Computed values

HSE gives FeRh4AuGa2 [P4/mmm] (remark: doubtful: it relaxed to a cell whose proportions differ from the given one's by over 8%) a V/N of 14.1 Å³/atom.
PET-OMat-S (machine-learned potential) predicts that a neutral Ta vacancy (site 1 of 4) in Ta4MoSe10 [Cm] (45-atom cell, from the pure elements) (remark: doubtful: it includes the strain energy of another functional's geometry) has a ΔE_f of 4.18 eV.
GGA-PBEsol gives neutral V_Pt (next to 2 Au, 8 Pt and 2 Sn) in Pt6AuSn [No. 123] (32-atom cell, from the pure elements) a ΔE_f of 0.81 eV.
GGA-PBEsol gives the (11-20) surface of InSbTe2 [R3m] (8.6 Å film) a γ_surf of 0.29 J/m2.